Calculated properties

Cu self-diffusion along the Σ3 (111)[1-10] symmetric tilt grain boundary in fcc Cu; DFT (PBEsol) (remark: the same calculation in r2SCAN missed its lab check); migration barrier of the Cu vacancy (along [1-10]) 0.78 eV; migration barrier of the Cu vacancy (along [11-2]) 0.78 eV; migration barrier of the Cu self-interstitial (along [1-10]) 0.12 eV; migration barrier of the Cu self-interstitial (along [11-2]) 0.12 eV